First-principles data

VH2(111)/Y2MoO6(110) junction
functional: r2SCAN+rVV10
remark: this method failed a lab check: work of separation
W_sep: 0.40 J m-2

Nb5Te4(100)/TiW(110) [bcc (110)] junction
functional: r2SCAN+rVV10
W_sep: 1.30 J m-2
minimum distance across the interface d_min: 2.66 Å
interfacial contact potential: -0.53 eV